First-principles data

r²SCAN+rVV10 run on Mg3K4Cl10 (I4/mmm) finished: in-plane (ab) electron effective mass = 0.40 mₑ, conduction-band effective mass along c = 0.77 mₑ
r²SCAN+rVV10 run on PbCN2 (Pnma) finished: conduction-band effective mass along c = 0.45 mₑ, electron effective mass me* along the a direction = 0.48 mₑ, electron mass parallel to the b-axis = 0.65 mₑ
r²SCAN+rVV10 run on HgTl4Br6 (P4/mnc) finished: in-plane (ab) electron effective mass = 1.6 mₑ, conduction-band effective mass along c = 0.27 mₑ
r²SCAN+rVV10 run on NpCl5 (I4/m) finished: in-plane (ab) electron effective mass = 24 mₑ
r2SCAN run on CuSO4 (Pnma) finished: conduction-band effective mass along c = 5.8 mₑ, electron effective mass me* along the a direction = 6.4 mₑ, electron mass parallel to the b-axis = 7.2 mₑ
r2SCAN run on AuPdNaO4 (Imma) finished: electron mass parallel to the b-axis = 4.5 mₑ, electron effective mass me* along the a direction = 5.1 mₑ, conduction-band effective mass along c = 10 mₑ
r²SCAN+rVV10 run on C32H20Cu2Mo4N4O17 (P-1) finished: conduction-band effective mass at 16° from the a axis = 49 mₑ
r²SCAN+rVV10 run on C6H16Ag2Br4N2 (P2_1/c) finished: electron effective mass in a direction tilted 13 degrees from the c axis = 0.64 mₑ, electron mass parallel to the b-axis = 0.74 mₑ, me* at 13° from the (100) plane normal = 0.86 mₑ
r2SCAN run on Mg5I2O12 (P1) finished: electron effective mass me* at 3° to [1−11] = 0.55 mₑ, electron effective mass me* at 29° to [10−1] = 0.61 mₑ, electron effective mass me* at 26° to [011] = 0.62 mₑ
r2SCAN run on MnY3Na3S8 (R-3m) finished: in-plane (ab) electron effective mass = 0.98 mₑ, conduction-band effective mass along c = 1.7 mₑ
r²SCAN+rVV10 run on PdSO3 (P21/m) finished: conduction-band effective mass along c = 0.28 mₑ, electron mass parallel to the b-axis = 0.35 mₑ
r2SCAN run on RbTiVS4 (Cm) finished: conduction-band effective mass along c = 0.50 mₑ, electron mass parallel to the b-axis = 1.2 mₑ, electron effective mass perpendicular to the bc plane = 26 mₑ
r2SCAN run on CdTeO4 (P2/c) finished: electron effective mass me* at 19° to [101] = 0.23 mₑ, electron mass parallel to the b-axis = 0.28 mₑ, electron effective mass me* at 21° to [10−1] = 0.32 mₑ
r2SCAN run on KVO8I2 (P2_1/c) finished: electron mass parallel to the b-axis = 1.9 mₑ, electron effective mass in a direction tilted 4 degrees from the c axis = 14 mₑ
r²SCAN+U+rVV10 run on TcNiI6 (P-31m) finished: in-plane (ab) electron effective mass = 32 mₑ, conduction-band effective mass along c = 0.64 mₑ
r2SCAN run on NaLiTi3O7 (Fmmm) finished: electron effective mass me* along the a direction = 1.1 mₑ, electron mass parallel to the b-axis = 1.8 mₑ, conduction-band effective mass along c = 13 mₑ